DFT results

formula & symmetry & case & functional & remark & result \\
\hline
Pt3Bi2Se2 & I213 & Te substituting for Se, 1 in 8 & HSE & - & density of states within about 0.4 eV of the Fermi level 0.203 states/eV per atom \\
Al3CoCu2(11-20) surface & P3m1, No. 156 & 4.1 Å thick & HSE & - & work function 4.3 eV \\
CaHSbZn(11-20) surface & R-3m, No. 166 & 6.5 Å thick & HSE & - & calculated band gap 1.3 eV \\
BiSb5Se6Te3 & Cm & - & r²SCAN+D3(BJ) & - & hole mass (harmonic mean over directions) 0.303 m_e \\
BaBr6Ca2(11-20) surface & P-31m, No. 162 & 7.4 Å thick & GGA-PBEsol & - & electron affinity 2.4 eV \\
As3Cu2SbSn2 & C2, No. 5 & - & r²SCAN & - & density 5.879 g/cm³; mean distance to the nearest neighbour 2.450 Å; lattice constant a 12.95 Å; lattice constant b 5.875 Å; lattice constant c 5.816 Å; β of the conventional cell 114.8 ° \\
Cu3Ge4La2Pd & P-4m2, No. 115 & - & r²SCAN & - & lattice constant a 4.312 Å; lattice constant c 9.930 Å \\
InGaSe3 & C2/m & - & PBEsol+D3(BJ) & doubtful: it includes the strain energy of another functional's geometry & formation energy -0.4 eV/atom \\
K2S2O5 & P21/m & (010) surface, 6.1 Å film & vdW-DF2 & - & electron affinity 2.7 eV \\
NiTi2Zn5(100) surface & I4/mmm, No. 139 & 7.7 Å thick & HSE & doubtful & work function 4.0 eV \\
CaPt3P & I4mm & - & r²SCAN & - & formation energy -0.9 eV/atom \\
AgCo2Cu & R3m, No. 160 & - & r²SCAN & - & density of states within about 0.2 eV of the Fermi level 0.527 states/eV per atom; mean Fermi velocity 5.306 10⁵ m/s; spin polarisation near the Fermi level -49.07 %; largest spin moment on one atom 1.968 μB \\
GdS2 (gadolinium disulfide) & P21/c, No. 14 & (001) facet, 11.6 Å thick & r²SCAN & - & ionization potential 5.6 eV \\
Au2S4SnSr & I222, No. 23 & - & GGA-PBEsol & doubtful & electron effective mass 0.40 m_e \\
Rh2Co3 & I4/mmm & (101) surface, 10.3 Å film & r²SCAN & - & magnetic moment 1.5 μB/atom \\
Cr2MoO6V & R3, No. 146 & neutral vanadium-site vacancy, supercell size: 40 atoms & GGA-PBEsol & - & density of states within about 0.4 eV of the Fermi level 0.374 states/eV per atom; spin polarisation near the Fermi level -58.64 %; net spin moment of the cell 8.999 μB; largest spin moment on one atom 2.171 μB \\
F7RbSc2 & Cmmm, No. 65 & - & r²SCAN & - & lattice constant a 6.540 Å; lattice constant b 10.78 Å; lattice constant c 4.081 Å; density 3.559 g/cm³; mean distance to the nearest neighbour 2.145 Å; mean distance from Sc to its 7 nearest neighbours 2.085 Å \\
CuInSn2(110) surface & P4/mmm, No. 123 & 9.1 Å thick & r²SCAN & doubtful & density of states within about 0.2 eV of the Fermi level 0.391 states/eV per atom \\
ordered La4Ge2.5Sn0.5 & I-4, No. 82 & silicon replacing germanium (site 1 of 2), substituted fraction x = 1/10 & r²SCAN & - & density of states within about 0.4 eV of the Fermi level 0.415 states/eV per atom \\
beta-molybdenum digermanide & I4/mmm, No. 139 & hafnium replacing molybdenum, substituted fraction x = 1/16 & SOGGA & - & density of states within about 0.4 eV of the Fermi level 0.301 states/eV per atom \\
wolframite indium tantalate & P2/c, No. 13 & - & GGA-PBEsol & - & formation energy -2.4 eV/atom \\
AlAuCa & Pnma, No. 62 & - & BEEF-vdW & - & density of states within about 0.4 eV of the Fermi level 0.444 states/eV per atom \\
Mo2S8TiW & Pmm2, No. 25 & - & OFR2 & - & density of states within about 0.4 eV of the Fermi level 0.296 states/eV per atom \\
PdRh & - & (0001) thin film, ~9 Å thick ({0001} of the parent hexagonal lattice), outermost Pd replaced by Ni & GGA-PBEsol & - & mean distance to the nearest neighbour 2.514 Å; height between the outermost atoms 6.090 Å; distance from a replaced site to the nearest atom of the rest of the film 2.514 Å \\
Ge2HfO8Sn & Imm2, No. 44 & - & GGA-PBEsol & - & electron effective mass 0.26 m_e \\
BaLa2O6Sn(001) surface & P21/c, No. 14 & 13.1 Å thick & r²SCAN & - & calculated band gap 3.1 eV \\
CoIr5(10-10) surface & P-62m, No. 189 & 16.1 Å thick & rMS-RPBEl & not the ground state & work function 4.9 eV \\
AgAlZr(11-20) surface & P-6m2, No. 187 & 11.2 Å thick & r²SCAN & - & mean distance to the nearest neighbour 2.734 Å; distance between the film's outermost nuclei 9.181 Å; shortest distance between two atoms 2.534 Å \\
FeMn6Pd & Pmm2 & - & PBEsol+DMFT & - & largest lasting moment of a d shell in the paramagnet 0.691 μB; largest instantaneous moment of a d shell 2.203 μB; mass enhancement of the quasiparticles 1.726 \\
AgHfZr4 & P4/mmm, No. 123 & - & GGA-PBEsol & without LO-TO splitting & highest zone-center phonon 185 cm-1 \\
orthorhombic yttrium nickelate perovskite(100) surface & - & 11.0 Å thick & r²SCAN+rVV10 & - & density of states within about 0.2 eV of the Fermi level 0.117 states/eV per atom; spin polarisation near the Fermi level 99.37 %; largest spin moment on one atom 0.958 μB \\
Li2InSbSe4 & I-4m2 & (100) surface, 5.6 Å film & DFT-LDA & - & calculated smallest direct gap 0.790 eV \\